Simulation summary

When As on Ga's site in zinc-blende GaAs [F-43m] (charge +1, spin 1/2, about Td symmetry, nucleus: As with 4 As at 2.53 to 2.54 Å, part of the defect, 2.53 Å from the atom with the most spin) is calculated with DD-PBE0 on HSE06 geometries, the quadrupole coupling eQVzz/h of ⁷⁵As is 0.00 MHz and the net spin on the atom (in its Voronoi cell) is 0.063 electrons.